DFT results

## Ba<sub>2</sub>NiSi<sub>2</sub>Zn<sub>3</sub> (space group P3m1)
MACE-MPA-0 (machine-learned potential) results
Hill-averaged shear modulus G<sub>H</sub>: 25.59 GPa
VRH Young's modulus: 65.51 GPa
C<sub>11</sub>: 104.6 GPa
C<sub>12</sub>: 45.48 GPa
C<sub>13</sub>: 25.41 GPa
C<sub>33</sub>: 65.02 GPa

## Al<sub>12</sub>Ta<sub>3</sub>W (space group Immm), ε<sub>biax</sub> = +1% in the (001) plane
SevenNet-l3i5 (machine-learned potential) results
mean atomic volume: 15.9 Å^3/atom